DFT results

According to LDA, CAuClSe (Cmcm) (-1% biaxial strain in the (010) plane) has a mean electron effective mass of 0.96 m_e.